Computed values

Measurements on SnS2 (P-3m1) find a band gap of 2.22 eV (hexagonal, 300 K). Calculations on 2H-SnS2 (P-3m1) with hybrid DFT (HSE06) yield a theoretical energy band gap of 2.10 eV. Calculations on a sheet of WSeTe (P63mc) (3 layers) with DFT (PBE) (remark: doubtful) yield an ionization potential of 5.21 eV.